At the GGA-PBEsol level, the point defect Mn_{Co} (site 1 of 2) in Co3YO6 (space group C2/m) (1 in 9) shows a net spin magnetic moment per cell of 2 Bohr magnetons and a largest local magnetic moment (spin contribution) of 2.020 Bohr magnetons.
At the GGA-PBEsol level, the point defect Se_{I} in ZnSr2O2I2 (space group C2/m) (1 in 12) shows a net spin magnetic moment per cell of 1 Bohr magnetons and a largest local magnetic moment (spin contribution) of 0.419 Bohr magnetons.
According to GGA-PBEsol, Y substituting for Ca in SrCaPI (space group R3m) (1 in 7) (remark: doubtful) has a net spin magnetic moment per cell of 0.073 Bohr magnetons and a largest local magnetic moment (spin contribution) of 0.007 Bohr magnetons.
According to LAK, the point defect Be_{Cu} in 3R-CuLaO2 (25% Be) (remark: doubtful: the moment doesn't fit the electron count, so bands are partly filled on this k-mesh) has a net spin magnetic moment per cell of 0.810 Bohr magnetons and a largest local magnetic moment (spin contribution) of 0.032 Bohr magnetons.
At the r2SCAN+D3(BJ)-ATM level, the point defect Sb_{S} (2-fold site) in NaBS2 (space group R-3c) (1 in 24) shows a net spin magnetic moment per cell of 1 Bohr magnetons and a largest local magnetic moment (spin contribution) of 0.183 Bohr magnetons.
At the r²SCAN level, a neutral N vacancy (site 1 of 2) in Al4N3P (space group Cmc21) (48-atom cell) shows a net spin magnetic moment per cell of 1 Bohr magnetons and a largest local magnetic moment (spin contribution) of 0.058 Bohr magnetons.
At the r2SCAN+rVV10 level, the point defect Sb_{S} (next to 1 Mg and 3 Zn) in Zn2MgS3 (space group Pmn21) (1 in 12) (remark: doubtful) shows a net spin magnetic moment per cell of 0.333 Bohr magnetons and a largest local magnetic moment (spin contribution) of 0.088 Bohr magnetons.
At the HSE level, the point defect v_{Pb} (q = 0) (site 1 of 3) in Pb4SSe3 (space group Pmm2) (32-atom cell) (remark: doubtful) shows a net spin magnetic moment per cell of 0.000 Bohr magnetons.
At the r2SCAN+SOC level, V substituting for Cd in CdCN2 (space group R-3m) (25% V) shows a net spin magnetic moment per cell of 2.999 Bohr magnetons, a largest local magnetic moment (spin contribution) of 2.608 Bohr magnetons and a magnitude of the largest atomic orbital magnetic moment of 0.029 Bohr magnetons.
At the r²SCAN level, Se substituting for S in Y2CuS2Te2O14 (space group P-1) (1 in 6) (remark: doubtful: two programs disagree under PBEsol) shows a net spin magnetic moment per cell of 3 Bohr magnetons.
At the r2SCAN+rVV10 level, the point defect Mn_{Ag} (site 2 of 2) in SnAg2BaS3Se (space group P1) (1 in 8) shows a net spin magnetic moment per cell of 4 Bohr magnetons and a largest local magnetic moment (spin contribution) of 4.193 Bohr magnetons.
At the GGA-PBEsol level, the point defect Al_{As} (q = 0) (site 3 of 5) in Al3In2As5 (space group Cm) (30-atom cell) (remark: doubtful: the moment doesn't fit the electron count, so bands are partly filled on this k-mesh) shows a net spin magnetic moment per cell of 0.577 Bohr magnetons and a largest local magnetic moment (spin contribution) of 0.094 Bohr magnetons.
According to DFT-LDA, the point defect As_{O} (site 3 of 3) in thortveitite-type In2Si2O7 (1 in 28) has a net spin magnetic moment per cell of 1 Bohr magnetons and a largest local magnetic moment (spin contribution) of 0.326 Bohr magnetons.
At the DFT-LDA level, a vanadium dopant on a Ge site in GeS2 (space group P42/nmc) (1 in 8) shows a net spin magnetic moment per cell of 1 Bohr magnetons and a largest local magnetic moment (spin contribution) of 0.829 Bohr magnetons.
According to B1WC, the point defect Ir_{Si} in diamond cubic Si (space group Fd-3m) (1 in 54) (remark: doubtful) has a net spin magnetic moment per cell of 1 Bohr magnetons.
According to GGA-PBEsol, the point defect v_{Ga} (q = 0) (next to 4 P) in Ga2PAs (space group P-4m2) (32-atom cell) (remark: doubtful) has a net spin magnetic moment per cell of 0.001 Bohr magnetons and a largest local magnetic moment (spin contribution) of 0.000 Bohr magnetons.